Computed values

thermal ALD of Ni on Ni(111) using Ni(dmap)2 followed by (CH3)3CNH2, doses: 10 Pa for 2 s then 100 Pa for 10 s, with 5 s purges, dmap: 1-dimethylamino-2-propoxide | a mean-field microkinetic model on RPBE//rev-vdW-DF2 (worse than guessing on published processes) (remark: this model missed its lab check; the model has no sink for the precursor's carbon, so any that stays limits growth; no growth of Ni; that may be false, as this functional puts deposition too far uphill) | net growth per cycle (GPC) of Ni at 100 °C 0.00 atoms/nm² | net growth per cycle (GPC) of Ni at 200 °C 0.00 atoms/nm² | net growth per cycle (GPC) of Ni at 300 °C 0.00 atoms/nm² | net growth per cycle (GPC) of Ni at 400 °C 0.00 atoms/nm²